Sr3MnN3 (space group P6_3/m), P_{N} defect, site fraction 1/12 / r²SCAN / density of states within about 0.4 eV of the Fermi level 0.311 states/eV per atom / spin polarisation near the Fermi level 77.46 % / net spin moment of the cell 6 μB / largest spin moment on one atom 1.733 μB
Cu4As4ClF19 (space group P1) / r2SCAN+D3(BJ) (remark: not the ground state) / lattice constant a 6.898 Å / lattice constant b 8.110 Å / lattice constant c 8.164 Å
(11-20) CsScGeBr6 surface (space group P312), film 10.5 angstroms in thickness / SG4 (remark: doubtful: it includes the strain energy of another functional's geometry) / surface energy 0.12 J/m²
Cs2ZnSi (space group Cmcm), V_{Si}× defect, 32 atoms per supercell / DFT-LDA / net spin moment of the cell 0.000 μB / largest spin moment on one atom 0.000 μB
Sr4Cu3Ga (space group Pmm2), V_{Sr}× defect (next to 7 Cu and 6 Sr), relative to the pure elements, supercell of 32 atoms / SevenNet-l3i5 (machine-learned potential) / formation energy 1.29 eV
CoNbGe2 (space group P4/nmm), (100) surface, 3.7 Å film / PET-OMat-S (machine-learned potential) / surface energy 1.45 J/m²
(1 0 0) Ca3PdZn8 surface (space group C2/m), film 8.7 angstroms in thickness / r²SCAN / surface energy 0.88 J/m²
Ag3VTe4 (space group P-43m), Bi substituting for Te, 25% Bi / HSE / calculated widest gap near the Fermi level 0.880 eV / calculated gap between filled and empty levels 0.000 eV
SrNb6Sn6 (space group P6/mmm), neutral Sr-on-Sn antisite (site 3 of 3), 26-atom cell / HSE / density of states within about 0.4 eV of the Fermi level 0.386 states/eV per atom
(1 1 0) HfNH surface (space group F-43m), film 10.4 angstroms in thickness / TASK / electron affinity 1.40 eV
Ta2CrSe4Te2 (space group P3m1) / rVV10 (remark: not the ground state; doubtful) / density of states within about 0.4 eV of the Fermi level 0.660 states/eV per atom
Ti4MnCo5 (space group P4/mmm) / r²SCAN / lowest optical phonon at the zone centre (negative if imaginary) 83.63 cm⁻¹
MgCd2Hg2S5 (space group I-4m2), (100) surface, 6.2 Å film / GGA-PBEsol / surface energy 0.42 J/m²
SrRuCuO5 (space group C2/c), Ru_{Cu}× defect, relative to the pure elements, supercell of 32 atoms / optPBE-vdW (remark: doubtful: it includes the strain energy of another functional's geometry) / formation energy -1.19 eV
AuAsTe (space group C2/m) / SCAN+rVV10 / density of states within about 0.2 eV of the Fermi level 0.256 states/eV per atom
natisite-type Na2TiGeO5 / HSE / calculated widest gap near the Fermi level 5.372 eV / calculated gap between filled and empty levels 5.372 eV